DFT results

GdFe4P12 (Im-3)
functional: PBE+U
cell parameter a: 7.793 Å
expt.: a = 7.795 Å (filled skutterudite)

monoclinic Co₂GePt₂Si₃ (Pm, monoclinic), (001) in-plane biaxial strain of -1.2%
functional: GGA-PBEsol
cell parameter a: 5.226 Å
b lattice parameter: 3.406 Å
lattice constant c: 5.993 Å
ρ: 10.35 g/cm^3
mean NN distance: 2.339 Å
shortest Co–neighbor distance in the first coordination shell: 2.308 Å